Calculated properties

## NpSn3 (P4/mmm), +0.5% biaxial strain in the (100) plane
LDA results
density of states within about 0.4 eV of the Fermi level: 1.815 states/eV per atom
largest spin moment on one atom: 3.605 μB
experimental value: unstrained NpSn3 (Pm-3m): ordered moment = 0.28 μB (for Np)

## orthorhombic V2Ni5Pd5 (Pmmm, orthorhombic)
LDA results
density of states within about 0.4 eV of the Fermi level: 1.138 states/eV per atom

## tetragonal NbMnNi2 (I4/mmm, tetragonal), spins parallel
GGA-PBEsol results
density of states within about 0.4 eV of the Fermi level: 0.812 states/eV per atom
spin polarisation near the Fermi level: -16.50 %
largest spin moment on one atom: 2.027 μB

## monoclinic Pd3TaTeSe7 (Pm, monoclinic), +2.4% uniaxial strain along [001], other dimensions held
LDA results
density of states within about 0.4 eV of the Fermi level: 0.400 states/eV per atom

## Ta16AlGa (C2/m), at 5 GPa
r²SCAN results
density of states within about 0.4 eV of the Fermi level: 0.896 states/eV per atom

## AuZn5 (P21/m), -1.5% biaxial strain in the (010) plane
r²SCAN results
density of states within about 0.4 eV of the Fermi level: 0.245 states/eV per atom
energy relative to the unstrained cell: 3.594 meV/atom
mean in-plane stress, positive in tension: -1.895 GPa

## orthorhombic SnSi2 (Pmna, orthorhombic), +2% uniaxial strain along [010]
OFR2 results
density of states within about 0.4 eV of the Fermi level: 0.139 states/eV per atom

## NbCo2 (P63/mmc), -1.5% uniaxial strain along [0001]
PBEsol+SOC results
density of states within about 0.4 eV of the Fermi level: 1.443 states/eV per atom
largest spin moment on one atom: 0.660 μB
largest orbital moment on one atom, in size: 0.046 μB

## hexagonal KBaMo6Te6 (P-6, hexagonal)
optB88-vdW results
density of states within about 0.4 eV of the Fermi level: 0.325 states/eV per atom

## orthorhombic K2CoTe2 (Ibam, orthorhombic), no spin
BLYP results
remark: doubtful: the average over energy may be far from the value at the Fermi level itself, and can even change the other way
density of states within about 0.4 eV of the Fermi level: 1.063 states/eV per atom

## cubic TaMo15 (Pm-3m, cubic), +0.5% biaxial strain in the (001) plane
HSE12 results
density of states within about 0.4 eV of the Fermi level: 0.400 states/eV per atom
energy relative to the unstrained cell: 1.325 meV/atom
mean in-plane stress, positive in tension: 2.879 GPa

## PuTl3 (Pm-3m)
r²SCAN+SOC results
density of states within about 0.4 eV of the Fermi level: 1.150 states/eV per atom
largest spin moment on one atom: 5.360 μB
largest orbital moment on one atom, in size: 2.027 μB

## orthorhombic ordered NbNiGe0.5Si0.5 (Pmc2_1, orthorhombic)
OFR2 results
density of states within about 0.4 eV of the Fermi level: 0.622 states/eV per atom

## rhombohedral Sn5Si8C (R3m, rhombohedral)
r²SCAN+rVV10 results
density of states within about 0.4 eV of the Fermi level: 0.146 states/eV per atom

## orthorhombic NbW2MoS8 (Pmm2, orthorhombic), +1.2% shear strain between [001] and [100]
TASK results
density of states within about 0.4 eV of the Fermi level: 0.245 states/eV per atom

## orthorhombic Ru6Ag6CuNi3 (Fmm2, orthorhombic), +4.5% shear strain between [001] and [100]
GGA-PBEsol results
density of states within about 0.4 eV of the Fermi level: 1.042 states/eV per atom
energy relative to the unstrained cell: 4.929 meV/atom
shear stress: 2.480 GPa

## monoclinic Co2Fe5Ni5 (C2/m, monoclinic)
optPBE-vdW results
density of states within about 0.4 eV of the Fermi level: 0.983 states/eV per atom
spin polarisation near the Fermi level: -49.23 %
largest spin moment on one atom: 2.655 μB

## MnRh2Ge4 (P4/mmm)
optB88-vdW results
density of states within about 0.4 eV of the Fermi level: 0.603 states/eV per atom

## monoclinic CaFeNiSi2 (C2, monoclinic)
vdW-DF2 results
density of states within about 0.4 eV of the Fermi level: 0.593 states/eV per atom

## trigonal Pd9HfPb2 (P-3m1, trigonal)
mBEEF results
density of states within about 0.4 eV of the Fermi level: 0.250 states/eV per atom

## trigonal Sn9Si2C (P3m1, trigonal), -2.4% uniaxial strain along [1-100]
SCAN results
density of states within about 0.4 eV of the Fermi level: 0.206 states/eV per atom

## monoclinic PbGe6S2Se5 (C2/m, monoclinic)
r²SCAN results
density of states within about 0.4 eV of the Fermi level: 0.032 states/eV per atom

## hexagonal MgCdCu3Sn (P6_3mc, hexagonal)
HSE results
density of states within about 0.4 eV of the Fermi level: 0.188 states/eV per atom

## trigonal ordered Sn2CdS0.5Te2.5 (P3m1, trigonal), on the lattice of Sn4Ge2STe5
LDA results
density of states within about 0.4 eV of the Fermi level: 0.191 states/eV per atom

## orthorhombic InNbBr5 (Imma, orthorhombic)
vdW-DF-cx results
density of states within about 0.4 eV of the Fermi level: 0.811 states/eV per atom

## rhombohedral LaCuS3 (R-3c, rhombohedral)
HSE results
density of states within about 0.4 eV of the Fermi level: 0.284 states/eV per atom

## GdCo2Ge2 (I4/mmm)
WC results
density of states within about 0.4 eV of the Fermi level: 0.724 states/eV per atom
largest spin moment on one atom: 6.955 μB

## hexagonal Hf7P3 (P6_3mc, hexagonal)
rev-vdW-DF2 results
density of states within about 0.4 eV of the Fermi level: 0.775 states/eV per atom

## triclinic Ti10ON (P-1, triclinic), +2% uniaxial strain along [001], other dimensions held
LDA results
density of states within about 0.4 eV of the Fermi level: 0.944 states/eV per atom

## Sc2ZrNiCu2Ga3 (Imm2)
r²SCAN results
density of states within about 0.4 eV of the Fermi level: 0.452 states/eV per atom
energy relative to the Amm2 order: -0.978 meV/atom

## tetragonal Lu2Cu2S5 (P4_2/m, tetragonal)
r²SCAN results
density of states within about 0.4 eV of the Fermi level: 0.292 states/eV per atom

## tetragonal YGa3 (I4/mmm, tetragonal)
r²SCAN+SOC results
density of states within about 0.4 eV of the Fermi level: 0.457 states/eV per atom